Calculated properties

According to SCAN, cubic TlLa3C in Pm-3m, cubic has a density of states within about 0.2 eV of the Fermi level of 0.529 states/eV per atom.
At the rev-vdW-DF2 level, rhombohedral In4C2Ge in R3m, rhombohedral shows a density of states within about 0.2 eV of the Fermi level of 0.306 states/eV per atom.